- monoclinic hafnium dioxide (P21/c), F_O-Zr_Hf pair, charge 0, spin 1/2, on the O site with 3 Hf at a mean 2.08 Å, about C1 symmetry, nucleus: O with 3 Hf at 2.12 to 2.25 Å and 1 Zr at 2.24 Å, 2.24 Å from the atom with the most spin: r2SCAN on HSE06 geometries quadrupole coupling eQVzz/h of ¹⁷O -0.54 MHz, net spin on the atom (in its Voronoi cell) 0.068 electrons